Calculated properties

[r²SCAN+SOC] Ag1 Au4 Pd3 Sn8 in P-3m1, Sb incorporated on the Sn sublattice (site 4 of 4), 1 out of 24: electronic density of states near the Fermi level (within about 0.4 eV) = 0.346 states/eV per atom
[HSE06] In1 Ni6 Sb1 in P4/mmm, neutral Ni vacancy (next to 8 Ni and 4 Sb), cell size N_atoms = 32 (remark: doubtful: the average over energy may be far from the value at the Fermi level itself, and can even change the other way): electronic density of states near the Fermi level (within about 0.4 eV) = 0.469 states/eV per atom